compound & space group & functional & remark & result \\
\hline
Mg$_2$CdSnS$_4$ & R3m & DFT (r2SCAN) & - & hole effective mass m$_h$* harmonically averaged over directions 0.743 m₀ \\
LaGaSe$_2$ & P2$_1$ & TASK & - & hole effective mass m$_h$* harmonically averaged over directions 0.568 m₀ \\
Cs2OsO2Br4 & C2/m & DFT (PBEsol) & - & hole effective mass m$_h$* harmonically averaged over directions 2.551 m₀ \\
ordered CdSn$_{0.5}$Ge$_{0.5}$N$_2$ & I$\bar{4}$ & AK13 & - & hole effective mass m$_h$* harmonically averaged over directions 0.328 m₀ \\
BaSrAsI & R3m & DFT (r2SCAN) & doubtful & hole effective mass m$_h$* harmonically averaged over directions 0.880 m₀ \\
KCaI$_2$Br & P1 & DFT (PBEsol) & doubtful & hole effective mass m$_h$* harmonically averaged over directions 1.314 m₀ \\
CaTa2O6 & P4/mmm & r2SCAN+rVV10 & doubtful & hole effective mass m$_h$* harmonically averaged over directions 1.480 m₀ \\
BaMgPH & P3m1 & DFT (r2SCAN) & - & hole effective mass m$_h$* harmonically averaged over directions 0.645 m₀ \\
BeCd$_2$ZnSe$_4$ & R3m & DFT (PBEsol) & - & hole effective mass m$_h$* harmonically averaged over directions 0.251 m₀; VRH shear modulus G 20.81 GPa; aggregate Young's modulus Y (VRH) 55.79 GPa; elastic tensor component C$_{11}$ 83.64 GPa; elastic tensor component C$_{12}$ 40.45 GPa \\
Cs$_4$AgAuPAs & Cm & DFT (r2SCAN) & - & hole effective mass m$_h$* harmonically averaged over directions 1.071 m₀; maximum zone-centre vibrational frequency of the computational cell 285.9 cm-1; formation energy referenced to the Amm2 phases of Cs$_4$Ag$_2$PAs and Cs$_4$Au$_2$PAs -0.628 meV per atom \\
CsCaBrCl$_2$ & P4/mbm & DFT (r2SCAN) & - & hole effective mass m$_h$* harmonically averaged over directions 1.575 m₀; maximum zone-centre vibrational frequency of the computational cell 253.4 cm-1; formation energy referenced to the P4/mbm phases of CsCaCl$_3$ and CsCaBr$_3$ 1.632 meV per atom \\
NaTaAs$_2$ & I$\bar{4}$2d & DFT (PBEsol) & - & hole effective mass m$_h$* harmonically averaged over directions 0.575 m₀; elastic tensor component C$_{11}$ 45.87 GPa; elastic tensor component C$_{12}$ 24.19 GPa; elastic tensor component C$_{13}$ 23.14 GPa; elastic tensor component C$_{33}$ 28.60 GPa \\
Sr$_3$PN & Cm & DFT (PBEsol) & - & hole effective mass m$_h$* harmonically averaged over directions 0.965 m₀; maximum zone-centre vibrational frequency of the computational cell 369.1 cm-1 \\
ordered ZnGe$_{0.5}$Si$_{0.5}$As$_2$ & I$\bar{4}$ & DFT (r2SCAN) & - & hole effective mass m$_h$* harmonically averaged over directions 0.163 m₀ \\
Cs$_2$GeCl$_4$Br$_2$ & I4/mmm & MS-PBEl & doubtful & hole effective mass m$_h$* harmonically averaged over directions 2.450 m₀ \\
BaSrCdF$_6$ & Imm2 & GAM & - & hole effective mass m$_h$* harmonically averaged over directions 4.155 m₀ \\
AgAlSiO$_4$ & I$\bar{4}$ & DFT (r2SCAN) & doubtful & hole effective mass m$_h$* harmonically averaged over directions 2.879 m₀ \\
ordered KLiTe$_{0.5}$Se$_{0.5}$ & Pmc2$_1$ & WC & - & hole effective mass m$_h$* harmonically averaged over directions 0.656 m₀ \\
MgGeS$_3$ & R$\bar{3}$ & DFT (PBEsol) & - & hole effective mass m$_h$* harmonically averaged over directions 0.659 m₀; VRH shear modulus G 33.71 GPa; aggregate Young's modulus Y (VRH) 88.20 GPa; elastic tensor component C$_{11}$ 135.7 GPa; elastic tensor component C$_{12}$ 63.71 GPa \\
ordered Hg$_{0.4}$Cd$_{0.6}$S$_{0.8}$Se$_{0.2}$ & R3m & DFT (r2SCAN) & doubtful: the gap is so narrow that the bands may be inverted & hole effective mass m$_h$* harmonically averaged over directions 0.155 m₀ \\
K$_2$Na$_2$SiO$_4$ & C2/m & DFT (LDA) & doubtful & hole effective mass m$_h$* harmonically averaged over directions 0.837 m₀ \\
Cs2Li2SSe & P4mm & DFT (r2SCAN) & - & hole effective mass m$_h$* harmonically averaged over directions 1.179 m₀ \\
ordered SrGe$_{0.5}$Si$_{0.5}$N$_2$ & I$\bar{4}$ & AK13 & - & hole effective mass m$_h$* harmonically averaged over directions 1.463 m₀ \\
Tl$_2$PdO$_2$ & Cmc2$_1$ & HLE17 & - & hole effective mass m$_h$* harmonically averaged over directions 0.827 m₀ \\
PbCd$_3$Zn$_2$Se$_6$ & Cm & DFT (PBEsol) & - & hole effective mass m$_h$* harmonically averaged over directions 0.978 m₀ \\
Mg$_2$PtO$_4$ & Cmmm & DFT (PBEsol) & - & hole effective mass m$_h$* harmonically averaged over directions 1.601 m₀; VRH shear modulus G 67.81 GPa; aggregate Young's modulus Y (VRH) 170.0 GPa; Poisson's ratio (Voigt–Reuss–Hill average) 0.254; longitudinal wave speed c$_L$ in a polycrystal 5.585 km s⁻¹ \\
ordered Ga$_{0.25}$Al$_{0.75}$P$_{0.75}$Sb$_{0.25}$ & Amm2 & LAK & - & hole effective mass m$_h$* harmonically averaged over directions 0.282 m₀ \\
K$_2$HgSe$_2$ & I4/mmm & DFT (PBEsol) & - & hole effective mass m$_h$* harmonically averaged over directions 0.936 m₀ \\
ordered Li$_{0.25}$Na$_{0.75}$I & I$\bar{4}$2m & DFT (r2SCAN) & - & hole effective mass m$_h$* harmonically averaged over directions 1.289 m₀; maximum zone-centre vibrational frequency of the computational cell 264.2 cm-1 \\
Sc$_2$ZnHfO$_6$ & R3 & r2SCAN+D3(BJ) & - & hole effective mass m$_h$* harmonically averaged over directions 2.119 m₀ \\
Sn2As2STe4 & P-3m1 & r2SCAN+rVV10 & - & hole effective mass m$_h$* harmonically averaged over directions 0.110 m₀ \\
ordered Sc$_{0.25}$In$_{0.25}$Al$_{0.5}$N & I$\bar{4}$ & DFT (PBEsol) & doubtful & hole effective mass m$_h$* harmonically averaged over directions 1.571 m₀ \\